A H–N defect pair (H(i)–N(i)) in monoclinic HfO2 (charge -1, spin 1/2, about C1 symmetry, nucleus: Hf with 7 O at 2.05 to 2.33 Å and 1 N at 2.28 Å, 2.28 Å from the atom with the most spin) was studied in DD-PBE0 on HSE06 geometries (remark: this charge is never the stable one; the isotropic part lacks core polarization), where its isotropic hyperfine coupling constant of ¹⁷⁷Hf equals -18.4 MHz and its dipolar ¹⁷⁷Hf hyperfine coupling constant T (A∥ = a_iso + 2T) equals 2.09 MHz.